formula  space group  system  method  intragranular κ_lat along the a axis (grain size 100 nm) [W/mK]  b-axis lattice thermal conductivity of a single 100 nm grain [W/mK]  lattice thermal conductivity κ_L of an individual 100 nm crystallite along the c axis [W/mK]
K2Co3V2O8(OH)2  C2/m  at 300 K  r2SCAN+U  1.4  3.0  3.2
gillardite (Cu3Ni(OH)6Cl2)  -  300 K  r2SCAN+U  4.3  4.3  5.9
aragonite-type europous carbonate  -  300 K  r2SCAN  1.9  2.2  2.0
BaCuF5  Immm  300 K  r2SCAN  1.1  1.7  0.86
LaSeCl  Pnma  300 K  r2SCAN+rVV10  2.0  2.1  1.8
wurtz-kesterite CZSiS  -  600 K  r2SCAN  1.7  1.4  1.6
Pr2O2S  P-3m1  at 300 K  r2SCAN  9.0  9.0  4.7
ordered BaTe0.5S0.5  R-3m  600 K  r2SCAN+rVV10  1.3  1.3  1.5
MgAs2O6  P-31m  300 K  r2SCAN  16  16  5.8
Ba4ZrSe6  R-3c  at 300 K  r2SCAN+rVV10  0.88  0.88  1.2
Mg2ZnBN3  P63/mmc  at 300 K  r2SCAN  23  23  8.4
InGeIrO6  P-31c  at 600 K  r2SCAN  4.7  4.7  3.4
CuBr2  C2/m  at 300 K  r2SCAN+rVV10  0.80  5.3  0.42
ZnPtO3  R-3  600 K  r2SCAN  4.8  4.8  2.7
Ba3Al2S6  C2/c  600 K  r2SCAN+rVV10  0.67  0.47  0.55
ZnGe(PO4)2  C2/m  300 K  r2SCAN  3.0  4.3  2.1
aluminium monoselenide (AlSe)  P-6m2  600 K  r2SCAN+rVV10  9.8  9.8  0.56
perovskite calcium hafnium sulfide  -  600 K  r2SCAN  1.1  1.1  1.0
Li3Sr2C6O6N6F  P63/m  300 K  r2SCAN  1.9  1.9  1.6
La4Ge3S12  R3c  300 K  r2SCAN  0.40  0.40  0.75
potassium trivanadate (KV3O8)  P21/m  300 K  r2SCAN  2.0  1.6  0.73
K2Ti(IO3)6  R-3  600 K  r2SCAN  1.0  1.0  0.93
PrBi2O4I  P4/mmm  300 K  r2SCAN  5.5  5.5  0.75
K2ZrGe2O7  C2/c  600 K  r2SCAN  1.4  1.4  1.3
CdMn3Br8  R-3m  300 K  r2SCAN+U+rVV10  2.0  2.0  0.47
NaInSi2O6 clinopyroxene  -  300 K  r2SCAN  2.6  2.4  5.4
Cu2ZnGeTe2S2  Fmm2  300 K  r2SCAN  3.5  3.1  2.0
ordered Mg0.875Cd0.0625Zn0.0625O  Pmmm  300 K  r2SCAN  9.0  7.5  6.1
AgCuHgSiS4  I-4  300 K  r2SCAN  0.72  0.72  0.43
FeAl2TeO8  Cmmm  at 600 K  r2SCAN+U  12  6.8  15
BiGaRuO6  P42nm  600 K  r2SCAN  3.6  3.6  3.9
BaSrCuO3  C2/m  600 K  r2SCAN  2.0  2.6  1.8